HISS run on monoclinic zirconium(IV) oxide, substitutional arsenic on the oxygen site, on the O site with 3 Zr neighbours at a mean 2.09 Å, net spin 0 μB at charge +5 and 1 μB at charge +4, in a metastable form at charge +4 (remark: it has rearranged away from the named sites; one charge is never the lowest (negative U); the host also self-traps holes; such values missed their lab check) finished: 0 K emission peak width (FWHM) for capture of a VBM hole by the +4 charge state = 0.55 eV
HSE run on 4H-carborundum (P6₃mc, no. 186), complex formed by substitutional germanium on the silicon site and substitutional sulfur on the carbon site, on the hexagonal site of C and the hexagonal site of Si, net spin 1 μB at charge +1 and 0 μB at charge 0 (remark: the pair isn't bound at some charges; such values missed their lab check) finished: 0 K emission peak width (FWHM) for capture of a VBM hole by the 0 charge state = 0.48 eV
DD-r2SCAN run on HfZrO4 (Pc), vacancy of O next to a vacancy of O, on the O site with 2 Hf + 1 Zr neighbours at a mean 2.11 Å and the O site with 2 Hf + 2 Zr neighbours at a mean 2.19 Å, net spin 1 μB at charge +3 and 0 μB at charge +2, in a metastable form at charge +3 (remark: one charge is never the lowest (negative U); the pair isn't bound at some charges; the host also self-traps holes; such values missed their lab check) finished: 0 K emission peak width (FWHM) for capture of a VBM hole by the +2 charge state = 0.50 eV
DD-r2SCAN run on w-aluminium nitride, substitutional strontium on the aluminum site, net spin 2 μB at charge +1 and 1 μB at charge 0 (remark: such values missed their lab check) finished: emission FWHM at 0 K for electron capture in charge state +1 = 0.49 eV
HISS run on monoclinic gallium sesquioxide, substitutional rhenium on the gallium site, on the Ga site with 6 O neighbours at a mean 2.00 Å, net spin 2 μB at charge +2 and 3 μB at charge +1 (remark: such values missed their lab check) finished: emission FWHM at 0 K for electron capture in charge state +2 = 0.60 eV
HSE run on low quartz (silicon(IV) oxide), fluorine interstitial defect, net spin 0 μB at charge +1 and 1 μB at charge 0, in a metastable form at charge 0 (remark: the same atoms are lower as another defect; a lower electronic state was found; such values missed their lab check) finished: emission FWHM at 0 K for electron capture in charge state +1 = 1.57 eV
HSE run on wurtzite GaN (P63mc), Li on Ga's site next to Mg on Ga's site, net spin 1 μB at charge -2 and 0 μB at charge -3 (remark: the pair isn't bound at some charges; such values missed their lab check) finished: 0 K emission peak width (FWHM) for capture of a VBM hole by the -3 charge state = 0.40 eV
r²SCAN run on alpha-aluminum(III) oxide (R3̄c, no. 167), substitutional technetium on the aluminum site, net spin 1 μB at charge -1 and 0 μB at charge -2 (remark: a lower electronic state was found; such values missed their lab check) finished: 0 K emission peak width (FWHM) for capture of a VBM hole by the -2 charge state = 0.71 eV
DD-r2SCAN run on β-trisilicon tetranitride, complex formed by a nitrogen vacancy and a hydrogen interstitial defect, on the N site with 3 Si neighbours at a mean 1.73 Å, net spin 0 μB at charge 0 and 1 μB at charge -1, in a metastable form at charge -1 (remark: one charge is never the lowest (negative U); such values missed their lab check) finished: emission FWHM at 0 K for electron capture in charge state 0 = 0.53 eV, 0 K emission peak width (FWHM) for capture of a VBM hole by the -1 charge state = 0.56 eV
r²SCAN run on alpha-germanium, complex formed by aluminum at a substitutional site and indium at a substitutional site, net spin 1 μB at charge -1 and 0 μB at charge -2 (remark: the pair isn't bound at some charges; such values missed their lab check) finished: 0 K emission peak width (FWHM) for capture of a VBM hole by the -2 charge state = 0.05 eV
HSE run on A-type lanthanum sesquioxide, substitutional cobalt on the lanthanum site, net spin 3 μB at charge -1 and 2 μB at charge -2, in a metastable form at charge -1 (remark: it has rearranged away from the named sites; the host also self-traps holes; such values missed their lab check) finished: 0 K emission peak width (FWHM) for capture of a VBM hole by the -2 charge state = 0.48 eV
r²SCAN run on diamond cubic Si (Fd-3m), Sb on Si's site next to interstitial Si, net spin 0 μB at charge +1 and 1 μB at charge 0, in a metastable form at charge +1 (remark: it has rearranged away from the named sites; one charge would lose its carrier to a band; such values missed their lab check) finished: emission FWHM at 0 K for electron capture in charge state +1 = 0.05 eV
HSE run on zinc-blende gallium monophosphide (F4̄3m, no. 216), substitutional cobalt on the gallium site, net spin 2 μB at charge 0 and 3 μB at charge -1 (remark: depends on the cell's size; such values missed their lab check) finished: emission FWHM at 0 K for electron capture in charge state 0 = 0.11 eV
DD-r2SCAN run on tetragonal strontium titanium trioxide, substitutional iridium on the titanium site, net spin 1 μB at charge 0 and 0 μB at charge -1 (remark: depends on the cell's size; may include a distortion of the host itself; such values missed their lab check) finished: emission FWHM at 0 K for electron capture in charge state 0 = 0.52 eV
HISS run on m-hafnium(IV) oxide, complex formed by substitutional nitrogen on the oxygen site and substitutional nitrogen on the oxygen site, on the O site with 4 Hf neighbours at a mean 2.20 Å and the O site with 4 Hf neighbours at a mean 2.20 Å, net spin 0 μB at charge 0 and 1 μB at charge -1, in a metastable form at charge 0 (remark: one charge is never the lowest (negative U); a lower electronic state was found; the host also self-traps holes; such values missed their lab check) finished: 0 K emission peak width (FWHM) for capture of a VBM hole by the -1 charge state = 0.53 eV
HISS run on zinc-blende gallium monoarsenide, substitutional bismuth on the gallium site, net spin 0 μB at charge +2 and 1 μB at charge +1 (remark: such values missed their lab check) finished: emission FWHM at 0 K for electron capture in charge state +2 = 0.14 eV, 0 K emission peak width (FWHM) for capture of a VBM hole by the +1 charge state = 0.13 eV